First-principles data

According to DFT (r2SCAN), a Si self-interstitial next to substitutional Bi (Si_i–Bi_Si) in silicon (Si) (total magnetic moment 0 μB for q = +1 and 1 μB for q = 0, metastable configuration at q = 0) (remark: this method missed its lab check) has a transition level ε(0/+) measured from the VBM of 0.63 eV and a transition level ε(0/+) measured down from the CBM of 0.14 eV. According to DD-r²SCAN, substitutional Ti on the Zn site (TiZn) in zinc telluride (ZnTe) (lowest-energy configuration for each charge state) (remark: not checked against measurements) has a transition level ε(0/+) measured from the VBM of 0.68 eV, a shift per unit pressure of the (+1/0) defect level measured from the valence band edge, ET − EV of -9 meV/GPa and a d[EC − ε(+1/0)]/dP of 115 meV/GPa. According to DFT (r2SCAN), a missing O atom next to substitutional S on the O site (VO–SO) in zinc oxide (ZnO) (total magnetic moment 0 μB for q = +2 and 1 μB for q = +1, metastable configuration at q = +1) (remark: one charge is never the lowest (negative U); this method missed its lab check) has a transition level ε(+/2+) measured from the VBM of 1.00 eV and a transition level ε(+/2+) measured down from the CBM of 0.26 eV. At the r²SCAN+rVV10 on r²SCAN geometries level, one additional Ag atom in an amorphous SiO2 network carrying one OH group per six Si atoms (average of the lowest-energy sites of the cells) (remark: not checked against measurements; the glass is a bond-switching model) shows a transition level ε(−/+) measured from the VBM of 4.24 eV. According to DFT (r2SCAN), the N dopant at the O site of amorphous Ga-Zn-O with cation ratio Ga:Zn = 1:2 (parent site O, CN = 3: Ga (1.77 Å), Zn (1.90 Å), Zn (1.96 Å)) (remark: a learned potential made the glass; not checked against measurements, and a related check on crystals missed; one site in one model) has a transition level ε(−/+) measured from the VBM of 0.93 eV. At the hybrid DFT (HSE06) level, In on Ga's site next to a vacancy of Ga in wurtzite GaN [P63mc] (net spin 1 μB at charge -2 and 0 μB at charge -3) shows a transition level ε(3−/2−) measured from the VBM of 2.25 eV and a transition level ε(3−/2−) measured down from the CBM of 0.96 eV. At the DFT (r2SCAN) level, substitutional Ti on the Hf site (TiHf) in ordered Hf0.5Zr0.5O2 [No. 7] (spin magnetic moments of 2 and 1 μB in charge states +2 and +1, respectively) (remark: the same atoms are lower as another defect; one charge would lose its carrier to a band; the host itself traps this carrier about as well; this method missed its lab check) shows a transition level ε(+/2+) measured from the VBM of -0.24 eV and a transition level ε(+/2+) measured down from the CBM of 4.70 eV. According to hybrid DFT (HSE06), substitutional Re on the Li site (ReLi) in ferroelectric lithium niobate [No. 161] (remark: spin-orbit coupling matters here, and is left out; less sure for a partly filled d or f shell; the host's gap is unsure) has a transition level ε(2+/3+) measured from the VBM of 3.76 eV, a transition level ε(2+/3+) measured down from the CBM of 1.37 eV, a transition level ε(0/2+) measured from the VBM of 3.98 eV and a transition level ε(0/2+) measured down from the CBM of 1.15 eV. According to hybrid DFT (HSE06), As at an interstitial site (As_i) in ordered Mg0.125Zn0.875Se [No. 216] (alloy with an ordered atomic arrangement) (remark: a lower state may be missing; the guest may have taken a host atom's site; the host's gap may be too narrow; this method missed its lab check) has a transition level ε(+/3+) measured from the VBM of 0.49 eV and a transition level ε(+/3+) measured down from the CBM of 2.01 eV. According to DD-r²SCAN, Li on Be's site next to Li on Be's site in wurtzite BeO [P63mc] (in its lowest form at each charge) (remark: not checked against measurements) has a transition level ε(0/+) measured from the VBM of 1.38 eV, a shift per unit pressure of the (+1/0) defect level measured from the valence band edge, ET − EV of -6 meV/GPa and a d[EC − ε(+1/0)]/dP of 57 meV/GPa. According to hybrid DFT (HSE06), Ni on Al's site in MgAl2O4 spinel [Fd-3m] (remark: less sure for a partly filled d or f shell; the host's gap may be too narrow; this method missed its lab check) has a transition level ε(0/+) measured from the VBM of 1.78 eV, a transition level ε(0/+) measured down from the CBM of 5.40 eV, a transition level ε(−/0) measured from the VBM of 2.59 eV and a transition level ε(−/0) measured down from the CBM of 4.59 eV. According to r²SCAN with HSE06 band edges, substitutional Sb on the Al site (SbAl) in ordered Ga0.75Al0.25P [No. 215] (alloy with an ordered atomic arrangement) has a transition level ε(+/2+) measured from the VBM of 1.11 eV, a transition level ε(+/2+) measured down from the CBM of 1.18 eV, a transition level ε(0/+) measured from the VBM of 1.55 eV and a transition level ε(0/+) measured down from the CBM of 0.74 eV. According to hybrid DFT (HSE06), H at an interstitial site next to substitutional S on the O site (H_i–S_O) in monoclinic hafnium oxide [No. 14] (O sublattice position coordinated by 3 Hf atoms, mean separation 2.08 Å, total spin magnetization 0 μB (charge state +1), 1 μB (charge state 0)) (remark: one charge is never the lowest (negative U)) has a transition level ε(0/+) measured from the VBM of 5.37 eV and a transition level ε(0/+) measured down from the CBM of 0.35 eV. According to DFT (r2SCAN), H at an interstitial site next to substitutional F on the O site (H_i–F_O) in alpha-quartz silica [No. 154] (total magnetic moment 0 μB for q = +2 and 1 μB for q = +1, metastable configuration at q = +1) (remark: one charge is never the lowest (negative U); the pair isn't bound at some charges; this method missed its lab check) has a transition level ε(+/2+) measured from the VBM of 3.87 eV and a transition level ε(+/2+) measured down from the CBM of 2.74 eV. According to DD-RSH-CAM, substitutional Ta on the Ga site (TaGa) in ordered Ga0.25Al0.75P [No. 215] (alloy with an ordered atomic arrangement) (remark: spin-orbit coupling matters here, and is left out; less sure for a partly filled d or f shell) has a transition level ε(+/2+) measured from the VBM of 0.66 eV, a transition level ε(+/2+) measured down from the CBM of 1.80 eV, a transition level ε(0/+) measured from the VBM of 1.29 eV and a transition level ε(0/+) measured down from the CBM of 1.17 eV. According to HISS, substitutional Cu on the Y site (CuY) in bixbyite yttrium oxide (Y sublattice position coordinated by 6 O atoms, mean separation 2.28 Å, total spin magnetization 1 μB (charge state -1), 0 μB (charge state -2)) (remark: it has rearranged away from the named sites; this method missed its lab check) has a transition level ε(2−/−) measured from the VBM of 4.10 eV and a transition level ε(2−/−) measured down from the CBM of 2.32 eV.